compound  system  theory  remark  energy of the activated complex relative to the reactant in the gas phase [eV]
reaction Ru(acac)3* → Ru(acac)2* + acac* on Ru(0001) precovered with 1.3 acac per nm²  1.59 nm² cell, acac: acetylacetonate  rev-vdW-DF2  this method missed its lab check on clean surfaces' barriers; the barrier may be too high, as the path starts above the reactants' lowest state; any barrier to entering the layer is left out; DFT didn't follow the whole path  -1.62
breakdown of SiCl3CH3 already adsorbed on molybdenum (110) into CH3* and SiCl3*  -  RPBE//rev-vdW-DF2  the path may rise further; only an estimate, as no saddle converged; further bonds break past the saddle  0.57